DFT results

1. HfO2: the (−111) surface of monoclinic HfO2 with 2 F, 2 N, 1 O and 1 H added, structure 5274f9: PBEsol energy referenced to the starting point -9.14 eV
2. Th₃N₂S₂F₂ in I4̄m2, (100)-oriented surface: HSE06, with the vacuum from r2SCAN+rVV10 IP_HSE06 5.04 eV, HSE06 electron affinity 2.80 eV
3. CsBi2F7 in Cmmm: r2SCAN meta-GGA volume 19.6 A^3/atom
4. AcIr₃B₂ in C2/m, (101̄)-oriented surface: r2SCAN meta-GGA surface energy per unit area 1.29 J/m2